When a surface Si atom (bonded to 3 N, and to F of the adsorbate; 0.2 Å below the adsorbate-free surface's top heavy atom; one of 3 alike) beside reacted WF6 (split into F4W (on N and Si) and 2 × F (on Si)) on bare (0001) face of beta-Si3N4 (areal coverage of 0.67 per square nanometer) is calculated with r²SCAN+rVV10 (remark: the surface is metastable, as it has a lower form; other products may be lower), the minimum bond distance r_min(Si–N) is 1.69 Å, the largest bond length d(Si–N) is 1.73 Å and the silicon–fluorine bond distance to the adsorbate is 1.59 Å.